Calculated properties

amorphous ZrO2 on amorphous Al2O3, Zr atom (bonded to 7 O at 2.21 to 2.67 Å and 1 Zr at 3.68 Å; 2.0 Å from the defect's centre; 2.4 Å into the amorphous ZrO2 from the interface) at an O vacancy (charge -2; 4.2 Å into the amorphous ZrO2 from the interface) in a stack by r2SCAN ΔSCF on HSE06 geometries (remark: atoms' shifts narrowly missed their lab check; one small model of the interface) -> Zr 3d binding energy shift with respect to the same atom without the defect -2.44 eV
orthorhombic Hf0.5Zr0.5O2(100) on amorphous SiO2, Zr atom (bonded to 2 H at 1.89 to 1.91 Å and 6 O at 2.06 to 2.42 Å; bonded to the added H; 1.5 Å into the orthorhombic Hf0.5Zr0.5O2 from the interface) at an O vacancy with added 2 H (charge 0; 0.9 Å into the orthorhombic Hf0.5Zr0.5O2 from the interface) in a stack by PBEsol ΔSCF on HSE06 geometries (remark: atoms' shifts narrowly missed their lab check; one small model of the interface; the alloy is an ordered stand-in) -> ΔE_B(Zr 3d) relative to the mean defect-free o-Hf0.5Zr0.5O2 line -0.50 eV, Zr 3d initial-state shift relative to the mean line in orthorhombic-phase Hf0.5Zr0.5O2 without the defect -0.33 eV, final-state (screening) component of the Zr 3d binding-energy shift with respect to the mean peak position inside the orthorhombic Hf0.5Zr0.5O2 without the defect -0.17 eV
TiN(111)/o-Hf0.5Zr0.5O2/TiN(111) capacitor with 5.6 excess O atoms/nm², Zr atom (bonded to 5 O at 2.01 to 2.19 Å; 2.1 Å from the defect's centre; 3.0 Å into the orthorhombic Hf0.5Zr0.5O2 from the electrode's outer plane that the polarization points away from) at an O vacancy (4.0 Å into the orthorhombic Hf0.5Zr0.5O2 from the electrode's outer plane that the polarization points away from) in a stack by r2SCAN ΔSCF (remark: atoms' shifts narrowly missed their lab check; one small model of the interface; the oxide has a head-to-head domain wall; without the defect, a final state screened by an electron from the metal, up to 1 eV under the poorly screened one; a final state screened by an electron from the metal, up to 1 eV under the poorly screened one) -> Zr 3d binding energy shift with respect to the same atom without the defect -0.59 eV
monoclinic ZrO2 in P21/c, vacancy-lanthanum pair (VO–LaZr), charge -1, on the O site with 3 Zr at 2.05 to 2.16 Å, atom: Zr with 6 O at 2.10 to 2.36 Å, 2.0 Å from the defect by HSE06 ΔSCF on r2SCAN geometries (remark: such values missed their lab check, which had only other elements) -> ΔBE(Zr 3d) vs. defect-free bulk -1.38 eV
amorphous SiO2 capped with amorphous ZrO2, Zr atom (bonded to 6 O at 1.95 to 2.46 Å and 1 H at 1.98 Å; bonded to the added H; 1.4 Å into the amorphous ZrO2 from the interface) at interstitial H (charge -1; 3.1 Å into the amorphous ZrO2 from the interface) in a stack by r2SCAN ΔSCF on HSE06 geometries (remark: atoms' shifts narrowly missed their lab check; one small model of the interface) -> E_B − ⟨E_B⟩ for Zr 3d (average taken inside the amorphous ZrO2 without the defect) -0.29 eV
ordered Hf0.5Zr0.5O2 in Pc, fluorine-aluminum pair (FO–AlZr), polar orthorhombic phase, Hf and Zr in alternate (001) planes, charge -2, on the O site with 2 Zr at 2.04 to 2.16 Å and 1 Hf at 2.13 Å, atom: Zr with 6 O at 2.07 to 2.51 Å and 1 F at 2.47 Å, 2.5 Å from the defect by PBEsol ΔSCF on r2SCAN geometries (remark: such values missed their lab check, which had only other elements) -> ΔBE(Zr 3d) vs. defect-free bulk -1.90 eV
O-enriched TiN(001)/monoclinic ZrO2(010)/TiN(001) heterostructure (O excess of 5.5 nm⁻²), Zr atom (bonded to 6 O at 2.04 to 2.26 Å and 1 F at 2.21 Å; bonded to the added F; 3.4 Å into the monoclinic ZrO2(010) from the electrode's outer plane) at interstitial F (2.1 Å into the monoclinic ZrO2(010) from the electrode's outer plane) in a stack by PBEsol ΔSCF on r2SCAN geometries (remark: atoms' shifts narrowly missed their lab check; one small model of the interface; includes a wider rearrangement of the stack; without the defect, a final state screened by an electron from the metal, up to 1 eV under the poorly screened one; a final state screened by an electron from the metal, up to 1 eV under the poorly screened one) -> Zr 3d binding energy shift with respect to the same atom without the defect 0.27 eV, Zr 3d initial-state shift referenced to the same atom without the defect 0.27 eV, final-state relaxation contribution to the Zr 3d BE shift vs. the same atom with no defect 0.00 eV